Relaxed structures from a DFT study of Se on Ge's site at the perfect screw dislocation in Ge (Fd-3m)

They can include metastable forms and reference structures, such as a clean host or a free molecule. Learned potentials proposed many of the starting structures, and made any amorphous part.

The defect in the dipole's cell (Ge575Se), relaxed in r2SCAN:
576
Lattice="21.2816 -19.7002 2.0054 20.7081 19.7002 -2.014 0 0 16.0607" pbc="T T T"
Ge 30.174 10.249 -1.003
Ge 27.841 9.471 -0.778
Ge 13.867 6.907 -0.666
Ge 13.872 9.368 -0.734
Ge 25.526 6.188 -0.566
Ge 16.191 10.205 -0.585
Ge 23.177 10.286 -0.569
Ge 25.488 13.593 -0.608
Ge 18.555 6.137 -0.492
Ge 20.869 6.982 -0.483
Ge 20.859 9.441 -0.525
Ge 16.19 12.665 -0.548
Ge 23.169 12.747 -0.514
Ge 18.504 13.508 -0.47
Ge 18.587 3.679 -0.349
Ge 18.48 15.967 -0.33
Ge 20.784 16.823 -0.308
Ge 14.189 -0.476 0.045
Ge 16.447 0.377 -0.04
Ge 34.034 0.377 0.027
Ge 40.807 0.406 0.006
Ge 20.713 19.279 -0.049
Ge 5.837 0.473 0.087
Ge 25.753 -3.66 0.399
Ge 14.116 -2.939 0.371
Ge 5.714 2.922 0.375
Ge 36.086 3.631 0.42
Ge 28.076 -2.825 0.559
Ge 30.053 0.618 0.55
Ge 33.751 2.81 0.581
Ge 8.048 3.671 0.628
Ge 11.827 -6.297 0.748
Ge 11.837 -3.877 0.668
Ge 8.047 6.151 0.729
Ge 30.471 -6.959 0.865
Ge 31.351 6.969 0.883
Ge 10.363 9.421 1.004
Ge 31.359 9.432 0.954
Ge 9.474 -6.989 1.086
Ge 10.362 6.953 1.086
Ge 32.79 -6.169 1.223
Ge 28.996 6.281 1.214
Ge 12.7 10.191 1.231
Ge 32.797 -3.687 1.341
Ge 28.981 3.859 1.302
Ge 26.676 10.293 1.277
Ge 26.675 12.761 1.344
Ge 7.065 -2.775 1.44
Ge 12.754 2.797 1.401
Ge 15.054 6.102 1.388
Ge 17.366 9.4 1.439
Ge 24.351 9.471 1.42
Ge 15.073 3.642 1.542
Ge 22.042 6.167 1.531
Ge 17.372 6.94 1.488
Ge 24.358 7.01 1.45
Ge 19.682 10.242 1.482
Ge 19.673 12.7 1.53
Ge 15.023 13.475 1.454
Ge 21.985 13.546 1.519
Ge 4.75 -3.639 1.564
Ge 35.131 -2.94 1.609
Ge 26.703 2.918 1.587
Ge 10.754 -0.568 1.673
Ge 19.76 2.856 1.694
Ge 22.066 3.708 1.667
Ge 21.953 16.004 1.667
Ge 26.654 0.452 1.899
Ge 17.539 -0.454 2.028
Ge 35.087 -0.502 2.021
Ge 24.388 -0.398 1.983
Ge 2.288 0.439 1.992
Ge 12.971 0.369 1.961
Ge 19.84 0.402 1.969
Ge 37.375 0.379 2.033
Ge 6.973 -0.341 2.117
Ge 20.039 -16.839 2.28
Ge 22.345 -15.984 2.3
Ge 22.238 -3.698 2.297
Ge 17.596 -2.911 2.273
Ge 24.545 -2.843 2.339
Ge 22.322 -13.525 2.435
Ge 19.958 -7 2.437
Ge 22.272 -6.155 2.445
Ge 15.288 -3.756 2.38
Ge 37.27 2.828 2.375
Ge 4.544 3.74 2.389
Ge 17.661 -12.763 2.483
Ge 24.637 -12.684 2.51
Ge 17.65 -10.302 2.531
Ge 24.636 -10.223 2.542
Ge 19.969 -9.46 2.484
Ge 15.302 -6.213 2.523
Ge 15.339 -13.6 2.58
Ge 26.958 -6.919 2.616
Ge 10.626 -2.893 2.614
Ge 12.986 -9.498 2.739
Ge 26.954 -9.378 2.681
Ge 12.989 -7.047 2.742
Ge 29.313 -3.651 2.691
Ge 32.538 3.668 2.711
Ge 29.298 -6.125 2.81
Ge 9.2 3.006 2.762
Ge 32.542 6.133 2.821
Ge 9.102 0.596 3.048
Ge 30.175 10.268 3.02
Ge 30.063 0.642 3.113
Ge 33.99 -7.055 3.233
Ge 8.3 -6.129 3.164
Ge 11.551 6.111 3.165
Ge 8.316 -3.654 3.284
Ge 31.622 -2.884 3.348
Ge 30.18 3.059 3.258
Ge 11.553 3.641 3.311
Ge 27.834 7.039 3.277
Ge 13.874 9.382 3.286
Ge 27.84 9.493 3.266
Ge 13.878 6.921 3.354
Ge 16.195 10.208 3.433
Ge 23.173 10.278 3.444
Ge 25.485 13.579 3.395
Ge 18.547 6.129 3.521
Ge 25.519 6.203 3.457
Ge 20.863 6.975 3.529
Ge 20.856 9.435 3.488
Ge 16.19 12.666 3.472
Ge 23.166 12.738 3.498
Ge 18.504 13.511 3.548
Ge 36.294 -3.769 3.611
Ge 3.547 -2.836 3.634
Ge 16.263 2.819 3.613
Ge 25.531 3.744 3.586
Ge 38.6 -2.915 3.706
Ge 23.228 2.895 3.699
Ge 18.575 3.67 3.663
Ge 18.481 15.969 3.692
Ge 20.783 16.824 3.714
Ge 27.925 -0.343 3.9
Ge 38.573 -0.459 3.983
Ge 3.377 -0.393 3.989
Ge 20.997 -0.422 4.006
Ge 16.308 0.372 3.983
Ge 23.276 0.441 3.97
Ge 40.861 0.402 4.015
Ge 20.709 19.277 4.01
Ge 13.99 -0.49 4.096
Ge 33.979 0.382 4.076
Ge 5.636 0.458 4.068
Ge 23.52 -16.807 4.28
Ge 18.872 -16.023 4.329
Ge 18.763 -3.732 4.298
Ge 21.068 -2.877 4.271
Ge 31.771 -0.577 4.337
Ge 18.791 -6.189 4.438
Ge 25.74 -3.642 4.415
Ge 14.114 -2.938 4.386
Ge 5.711 2.921 4.392
Ge 36.078 3.65 4.445
Ge 18.839 -13.564 4.468
Ge 25.808 -13.503 4.52
Ge 21.154 -12.719 4.455
Ge 21.144 -10.258 4.494
Ge 23.462 -9.416 4.534
Ge 16.477 -7.028 4.518
Ge 23.454 -6.954 4.48
Ge 28.056 -2.781 4.538
Ge 14.168 -12.781 4.636
Ge 16.482 -9.487 4.555
Ge 25.773 -6.109 4.576
Ge 11.781 -3.687 4.644
Ge 33.759 2.813 4.602
Ge 28.129 -12.688 4.693
Ge 14.166 -10.327 4.698
Ge 28.13 -10.23 4.705
Ge 11.783 -6.166 4.75
Ge 7.991 3.857 4.684
Ge 8.001 6.276 4.761
Ge 30.47 -6.99 4.885
Ge 31.351 6.966 4.897
Ge 30.46 -9.451 4.959
Ge 10.367 9.422 5.02
Ge 31.356 9.429 4.967
Ge 9.468 -6.966 5.111
Ge 10.357 6.963 5.095
Ge 32.824 -6.299 5.22
Ge 29.021 6.203 5.243
Ge 32.836 -3.876 5.286
Ge 29.008 3.746 5.346
Ge 12.702 10.187 5.263
Ge 26.658 10.32 5.299
Ge 7.075 -2.816 5.423
Ge 12.765 2.76 5.45
Ge 15.051 6.092 5.41
Ge 24.344 9.475 5.438
Ge 26.658 12.774 5.368
Ge 22.033 6.172 5.548
Ge 17.373 6.934 5.507
Ge 24.346 7.016 5.469
Ge 17.366 9.395 5.456
Ge 19.685 10.239 5.499
Ge 19.677 12.7 5.545
Ge 15.019 13.479 5.471
Ge 21.993 13.548 5.534
Ge 4.757 -3.661 5.566
Ge 35.114 -2.942 5.612
Ge 26.696 2.929 5.6
Ge 15.081 3.624 5.568
Ge 9.071 0.551 5.691
Ge 19.75 2.859 5.707
Ge 22.055 3.715 5.683
Ge 21.964 16.008 5.681
Ge 26.769 0.475 5.893
Ge 17.534 -0.457 5.995
Ge 35.183 -0.482 5.983
Ge 6.854 -0.387 5.983
Ge 24.468 -0.387 5.993
Ge 19.815 0.403 5.96
Ge 37.443 0.372 6.034
Ge 12.855 0.325 6.127
Ge 2.296 0.436 6.068
Ge 20.051 -16.844 6.297
Ge 22.356 -15.994 6.314
Ge 22.242 -3.69 6.314
Ge 17.588 -2.911 6.28
Ge 22.329 -13.534 6.45
Ge 15.284 -3.76 6.4
Ge 24.549 -2.834 6.362
Ge 37.279 2.818 6.379
Ge 4.541 3.739 6.403
Ge 17.662 -12.753 6.501
Ge 24.643 -12.692 6.526
Ge 17.653 -10.294 6.548
Ge 19.971 -9.453 6.503
Ge 19.96 -6.995 6.457
Ge 15.303 -6.217 6.53
Ge 22.275 -6.149 6.463
Ge 15.344 -13.59 6.606
Ge 24.633 -10.234 6.557
Ge 26.948 -6.955 6.623
Ge 9.202 2.875 6.631
Ge 12.98 -9.492 6.724
Ge 26.958 -9.42 6.689
Ge 12.981 -7.033 6.707
Ge 29.265 -3.672 6.664
Ge 32.505 3.644 6.723
Ge 29.272 -6.142 6.813
Ge 10.629 -3.02 6.779
Ge 32.526 6.117 6.836
Ge 31.709 -0.622 6.942
Ge 30.172 10.258 7.034
Ge 10.726 -0.611 7.063
Ge 8.28 -6.125 7.191
Ge 31.618 -3.037 7.199
Ge 11.53 6.11 7.175
Ge 33.991 -7.066 7.276
Ge 8.278 -3.656 7.334
Ge 30.174 2.917 7.322
Ge 11.513 3.636 7.297
Ge 27.825 7.052 7.259
Ge 13.871 9.368 7.306
Ge 27.834 9.497 7.263
Ge 13.867 6.908 7.37
Ge 16.191 10.205 7.447
Ge 25.49 13.589 7.428
Ge 18.556 6.137 7.541
Ge 25.517 6.204 7.466
Ge 20.86 9.441 7.509
Ge 23.178 10.285 7.465
Ge 16.188 12.665 7.484
Ge 23.169 12.747 7.52
Ge 36.286 -3.763 7.613
Ge 3.568 -2.842 7.643
Ge 16.283 2.825 7.642
Ge 25.525 3.749 7.603
Ge 20.871 6.982 7.552
Ge 18.503 13.507 7.562
Ge 38.589 -2.914 7.724
Ge 23.222 2.895 7.708
Ge 18.589 3.679 7.687
Ge 18.477 15.966 7.701
Ge 20.782 16.822 7.724
Ge 33.828 0.305 7.925
Ge 38.528 -0.463 8.029
Ge 3.522 -0.393 8.02
Ge 20.966 -0.421 8.005
Ge 27.812 -0.391 7.987
Ge 16.451 0.379 7.995
Ge 23.258 0.438 7.951
Ge 40.808 0.402 8.046
Ge 20.707 19.277 7.991
Ge 14.193 -0.473 8.079
Ge 5.839 0.472 8.122
Ge 30.011 0.598 8.181
Ge 23.516 -16.807 8.31
Ge 18.874 -16.022 8.339
Ge 18.756 -3.726 8.311
Ge 21.061 -2.875 8.284
Ge 25.743 -3.665 8.425
Ge 14.118 -2.937 8.403
Ge 5.715 2.921 8.408
Ge 36.061 3.619 8.441
Ge 18.842 -13.565 8.479
Ge 25.809 -13.504 8.546
Ge 21.155 -12.721 8.465
Ge 21.144 -10.263 8.507
Ge 23.46 -9.422 8.548
Ge 16.468 -7.029 8.536
Ge 23.45 -6.963 8.494
Ge 18.783 -6.186 8.453
Ge 16.475 -9.489 8.572
Ge 25.768 -6.127 8.586
Ge 28.056 -2.818 8.564
Ge 33.745 2.749 8.57
Ge 14.15 -12.772 8.652
Ge 14.148 -10.304 8.71
Ge 11.839 -3.874 8.7
Ge 8.048 3.672 8.661
Ge 28.122 -12.67 8.76
Ge 28.125 -10.218 8.75
Ge 11.829 -6.293 8.78
Ge 8.047 6.152 8.762
Ge 30.461 -6.986 8.89
Ge 31.351 6.97 8.914
Ge 30.461 -9.448 8.973
Ge 10.361 9.424 9.037
Ge 31.36 9.431 8.986
Ge 9.474 -6.982 9.118
Ge 10.362 6.955 9.119
Ge 32.791 -6.224 9.221
Ge 28.996 6.28 9.239
Ge 32.793 -3.775 9.278
Ge 28.987 3.862 9.308
Ge 12.694 10.205 9.269
Ge 26.677 10.293 9.325
Ge 12.754 2.799 9.434
Ge 15.053 6.107 9.425
Ge 26.676 12.761 9.385
Ge 7.066 -2.775 9.473
Ge 17.373 6.942 9.521
Ge 24.358 7.013 9.49
Ge 17.364 9.402 9.472
Ge 24.351 9.473 9.457
Ge 19.682 10.243 9.515
Ge 15.013 13.485 9.48
Ge 4.752 -3.642 9.598
Ge 35.094 -2.946 9.613
Ge 26.707 2.923 9.599
Ge 15.073 3.645 9.578
Ge 22.043 6.168 9.568
Ge 19.671 12.701 9.562
Ge 21.984 13.546 9.552
Ge 10.756 -0.566 9.705
Ge 19.763 2.857 9.731
Ge 22.069 3.708 9.707
Ge 21.951 16.003 9.699
Ge 26.623 0.463 9.919
Ge 34.946 -0.501 9.971
Ge 24.37 -0.395 10.007
Ge 2.284 0.438 10.029
Ge 12.973 0.371 9.993
Ge 19.843 0.403 10.014
Ge 37.274 0.359 10.033
Ge 17.542 -0.454 10.068
Ge 6.976 -0.341 10.15
Ge 20.038 -16.843 10.316
Ge 22.343 -15.986 10.334
Ge 22.238 -3.699 10.327
Ge 17.598 -2.911 10.307
Ge 15.29 -3.755 10.413
Ge 24.542 -2.84 10.365
Ge 37.243 2.81 10.397
Ge 4.544 3.742 10.421
Ge 22.319 -13.529 10.467
Ge 17.655 -12.768 10.511
Ge 24.634 -12.688 10.541
Ge 19.967 -9.462 10.515
Ge 19.957 -7.002 10.468
Ge 22.271 -6.156 10.476
Ge 15.333 -13.612 10.605
Ge 17.649 -10.306 10.561
Ge 24.632 -10.229 10.572
Ge 26.952 -6.933 10.64
Ge 15.303 -6.213 10.554
Ge 10.627 -2.892 10.646
Ge 26.947 -9.387 10.709
Ge 29.318 -3.672 10.674
Ge 30.144 0.561 10.737
Ge 32.536 3.633 10.699
Ge 12.987 -9.497 10.77
Ge 12.991 -7.046 10.774
Ge 29.283 -6.133 10.825
Ge 9.201 3.008 10.794
Ge 32.546 6.101 10.838
Ge 9.105 0.598 11.081
Ge 30.178 10.261 11.053
Ge 8.301 -6.129 11.199
Ge 31.63 -2.872 11.207
Ge 30.194 2.948 11.201
Ge 11.55 6.116 11.197
Ge 33.975 -7.037 11.268
Ge 8.317 -3.654 11.318
Ge 11.553 3.645 11.343
Ge 27.852 7.007 11.32
Ge 13.866 9.4 11.323
Ge 27.849 9.471 11.307
Ge 13.874 6.934 11.39
Ge 25.484 13.579 11.43
Ge 25.528 6.195 11.491
Ge 20.855 9.435 11.521
Ge 16.191 10.216 11.463
Ge 23.173 10.278 11.479
Ge 16.183 12.675 11.498
Ge 23.166 12.738 11.53
Ge 36.277 -3.756 11.619
Ge 16.265 2.818 11.646
Ge 25.553 3.737 11.613
Ge 18.548 6.13 11.553
Ge 20.864 6.976 11.563
Ge 18.498 13.516 11.578
Ge 38.584 -2.911 11.73
Ge 3.546 -2.837 11.666
Ge 23.246 2.891 11.735
Ge 18.577 3.67 11.697
Ge 18.47 15.976 11.716
Ge 20.776 16.827 11.742
Ge 28.026 -0.31 11.824
Ge 38.507 -0.454 11.988
Ge 3.379 -0.393 12.021
Ge 16.309 0.371 12.018
Ge 23.304 0.436 12.017
Ge 40.817 0.402 12.038
Ge 20.693 19.281 12.026
Ge 13.99 -0.491 12.129
Ge 21.017 -0.421 12.051
Ge 33.779 0.289 12.068
Ge 5.637 0.46 12.1
Ge 23.52 -16.808 12.313
Ge 18.769 -3.733 12.331
Ge 21.075 -2.877 12.304
Ge 31.518 -0.675 12.27
Ge 18.85 -16.033 12.356
Ge 25.765 -3.633 12.43
Ge 14.115 -2.939 12.418
Ge 5.713 2.923 12.423
Ge 18.83 -13.572 12.497
Ge 21.147 -12.722 12.485
Ge 21.142 -10.26 12.525
Ge 16.478 -7.031 12.549
Ge 23.46 -6.952 12.509
Ge 18.792 -6.191 12.469
Ge 28.08 -2.746 12.511
Ge 36.037 3.62 12.466
Ge 25.809 -13.5 12.551
Ge 16.48 -9.491 12.585
Ge 23.463 -9.415 12.564
Ge 25.781 -6.102 12.6
Ge 33.719 2.742 12.602
Ge 14.163 -12.791 12.66
Ge 28.131 -12.682 12.725
Ge 14.166 -10.335 12.726
Ge 28.133 -10.223 12.735
Ge 11.781 -3.689 12.676
Ge 7.992 3.862 12.715
Ge 11.783 -6.169 12.781
Ge 8.003 6.282 12.791
Ge 30.47 -6.969 12.907
Ge 31.361 6.938 12.917
Ge 30.461 -9.434 12.99
Ge 10.366 9.435 13.049
Ge 31.359 9.409 12.996
Ge 9.469 -6.971 13.144
Ge 10.358 6.973 13.126
Ge 32.812 -3.785 13.239
Ge 32.81 -6.235 13.257
Ge 29.055 6.114 13.271
Ge 12.693 10.222 13.301
Ge 26.662 10.312 13.33
Ge 29.066 3.617 13.359
Ge 15.051 6.091 13.437
Ge 26.66 12.769 13.399
Ge 7.075 -2.816 13.454
Ge 12.763 2.76 13.479
Ge 17.371 6.936 13.536
Ge 24.351 7.009 13.501
Ge 17.364 9.398 13.484
Ge 24.346 9.469 13.47
Ge 19.683 10.242 13.528
Ge 15.017 13.487 13.505
Ge 4.756 -3.66 13.599
Ge 35.107 -2.939 13.638
Ge 26.724 2.907 13.628
Ge 15.08 3.623 13.596
Ge 22.037 6.169 13.579
Ge 19.675 12.703 13.572
Ge 21.991 13.551 13.563
Ge 9.071 0.551 13.721
Ge 19.757 2.857 13.739
Ge 22.064 3.711 13.713
Ge 21.961 16.011 13.708
Ge 26.891 0.459 13.888
Ge 17.54 -0.459 14.028
Ge 35.106 -0.476 13.955
Ge 6.856 -0.387 14.013
Ge 24.552 -0.39 14.026
Ge 19.823 0.401 13.996
Ge 2.286 0.438 14.091
Ge 37.387 0.374 14.061
Ge 12.852 0.325 14.156
Ge 20.04 -16.843 14.322
Ge 22.349 -15.993 14.342
Ge 22.258 -3.688 14.345
Ge 17.59 -2.913 14.311
Ge 15.285 -3.763 14.431
Ge 24.574 -2.837 14.385
Ge 37.264 2.821 14.399
Ge 4.541 3.743 14.432
Ge 22.328 -13.531 14.479
Ge 17.649 -12.765 14.529
Ge 19.968 -9.457 14.533
Ge 19.963 -6.996 14.487
Ge 22.28 -6.149 14.492
Ge 15.329 -13.613 14.631
Ge 24.645 -12.685 14.555
Ge 17.649 -10.302 14.578
Ge 24.64 -10.224 14.586
Ge 15.302 -6.221 14.56
Ge 26.969 -9.402 14.718
Ge 12.98 -7.04 14.738
Ge 26.964 -6.929 14.651
Ge 29.256 -3.61 14.674
Ge 9.202 2.875 14.66
Ge 32.523 3.62 14.745
Ge 12.98 -9.501 14.753
Ge 29.297 -6.101 14.842
Ge 10.628 -3.022 14.808
Ge 32.526 6.102 14.87
Ge 10.724 -0.612 15.092
Ge 8.28 -6.127 15.221
Ge 11.53 6.11 15.203
Ge 33.975 -7.016 15.313
Ge 31.634 -3.045 15.259
Ge 11.513 3.636 15.325
Ge 27.841 7.016 15.27
Ge 8.277 -3.658 15.364
Se 31.819 -0.525 15.374
Ge 30.223 2.869 15.433
Ge 36.282 -3.756 15.641
Ge 25.543 3.73 15.629
Ge 3.566 -2.838 15.67
Ge 16.282 2.822 15.668
Ge 23.234 2.889 15.737
Ge 38.587 -2.91 15.755
Ge 38.522 -0.457 16.04
Ge 3.518 -0.39 16.042
Ge 20.992 -0.422 16.032
Ge 23.299 0.432 15.972
Ge 27.901 -0.404 16.054
Ge 23.515 -16.804 16.336
Ge 18.761 -3.727 16.34
Ge 21.069 -2.876 16.311
Ge 18.865 -16.023 16.367
Ge 18.837 -13.565 16.507
Ge 21.153 -12.721 16.494
Ge 21.145 -10.262 16.537
Ge 23.456 -6.959 16.525
Ge 18.784 -6.187 16.482
Ge 25.812 -13.498 16.575
Ge 16.474 -9.492 16.601
Ge 23.463 -9.418 16.578
Ge 16.468 -7.032 16.565
Ge 25.777 -6.122 16.618
Ge 14.15 -12.782 16.681
Ge 14.147 -10.311 16.74
Ge 28.126 -12.66 16.79
Ge 28.13 -10.205 16.781
Ge 30.467 -9.43 17.005
